Ni9Os2As (space group P4/mmm) by r²SCAN => mean atomic volume 11.4 Å^3/atom
Ti10B5CSi4 (space group Pm), +1% strain applied along the [100] axis by GGA-PBEsol => density of electronic states g(E) within roughly 0.4 eV on either side of the Fermi level 0.489 states/eV per atom, E_strain 0.466 meV atom⁻¹, uniaxial stress (+ tensile, − compressive) 1.544 GPa
SnInCu2Ag2Sc2 (space group P-4m2) by vdW-DF3-opt1 => density of electronic states g(E) within roughly 0.2 eV on either side of the Fermi level 0.240 states/eV per atom
ZnAuLi3 (space group C2/c) by r²SCAN => density of electronic states g(E) within roughly 0.2 eV on either side of the Fermi level 0.295 states/eV per atom
C10H12As2O4 (space group P-1) by HSE06+D3 => crystal density 1.829 g/cm^3, avg. NN distance r_NN 1.234 Å, a 5.745 Å, unit-cell parameter b 6.719 Å, c-axis lattice parameter 8.584 Å, ⟨d⟩ from the As site to its 2 NNs 1.513 Å
Nb3TaCs4N8 (space group P-4) by HSE => calculated E_g 2.64 eV
PdBaS2 (space group Cmcm), biaxially strained by -3% in the (001) plane, cell otherwise fixed by TASK (remark: doubtful) => directional harmonic mean hole mass ⟨1/m_h*⟩⁻¹ 1.218 m0
SnGa2Ir4Sr4Ge (space group I4mm) by PET-OMAD-S (machine-learned potential) => mean atomic volume 23.3 Å^3/atom
NbWPtCu (space group Pmm2) by HSEsol => calculated E_g 0.00 eV
Ni3Pt4Mn2Fe3 (space group P2/m) by EV93 (remark: not the ground state) => density of electronic states g(E) within roughly 0.4 eV on either side of the Fermi level 0.860 states/eV per atom, spin polarization near E_F -25.10 %, highest spin moment of any atom 3.317 μB
TiZr3Se8 (space group Cmmm) by MACE-MPA-0 (machine-learned potential) (remark: without LO-TO splitting) => highest-frequency Γ mode without LO–TO splitting 208 cm^-1
Ge2SnTe4 (space group C2/m), -0.8% biaxial strain in the (001) plane by r²SCAN => mean atomic volume 30.1 Å^3/atom
Pb6S2SeTe3 (space group Pmmm), +1.5% equibiaxial strain in (001) by HSE => calculated direct band gap 0.433 eV, E_strain 3.905 meV atom⁻¹, mean in-plane stress (negative in compression) 1.301 GPa
PtSiS (space group Pca2_1) by HSE => calculated E_g 1.89 eV
Nb4Ta5 (space group Fmmm), -0.75% strain applied along the [010] axis by PET-OMAD-S (machine-learned potential) => mean atomic volume 17.6 Å^3/atom
ZrNb4Co (space group P4/mmm) by r2SCAN+rVV10 => mean atomic volume 17.2 Å^3/atom
CrTi4N4 (space group I4/m), +2.4% equibiaxial strain in (001) by HISS (remark: doubtful) => mean atomic volume 10.6 Å^3/atom
Ru2MoNb3 (space group P4/mmm) by MS0 => mean atomic volume 16.0 Å^3/atom
Co2PtPd (space group P4/mmm) by r²SCAN => magnetic moment 1.20 μB/atom
Ni2LaAsN (space group Cmcm), [001]–[010] shear strain: +1.5% by GGA-PBEsol => reflectance R at λ = 589 nm 44.10 %, n at 589 nm 2.534, 589 nm extinction coefficient 2.375, n at 193 nm 2.179, 193 nm extinction coefficient 1.566
C6H2B2Cl2Se4 (space group P-1), -2% equibiaxial strain in (001) by r2SCAN+D3(BJ) (remark: doubtful) => directional harmonic mean hole mass ⟨1/m_h*⟩⁻¹ 2.331 m0
YGaN2 (space group P-3m1) by DFT-LDA => directional harmonic mean hole mass ⟨1/m_h*⟩⁻¹ 0.778 m0
Pt5Co2Sn (space group I4/mmm), on the lattice of Ni5Co2Sn by MS-B86bl => magnetic moment 0.50 μB/atom
ZrGa2-type Al2Ti, +1.5% equibiaxial strain in (100) by GGA-PBEsol => density of electronic states g(E) within roughly 0.2 eV on either side of the Fermi level 0.438 states/eV per atom, E_strain 4.814 meV atom⁻¹, mean in-plane stress (negative in compression) 3.218 GPa